First-principles data

| Compound | System | Method | Remark | Isotropic ¹⁷O hyperfine coupling [MHz] | Principal ¹⁷O hyperfine value (smallest in size) [MHz] | Principal ¹⁷O hyperfine value (middle in size) [MHz] | Principal ¹⁷O hyperfine value (largest in size) [MHz] |
|---|---|---|---|---|---|---|---|
| amorphous InGaZnO4 | O atom (neighbours Ga at 1.88 Å (which has 3 O), Zn at 2.00 Å (4 O), Zn at 2.07 Å (4 O), In at 2.29 Å (6 O); 2.72 Å from the defect) at an O vacancy (charge +1; the missing O was bonded to 1 In, 1 Ga and 2 Zn; nearest metals Ga at 1.9 Å, Zn at 2.3 Å, In at 2.4 Å, Zn at 2.4 Å and In at 3.6 Å) | LAK on r2SCAN geometries | not checked against measurements; a learned potential made the glass; it may ionize in a larger cell; this form is never the stable one in HSE06 | -95.0 | -84.0 | -84.0 | -118 |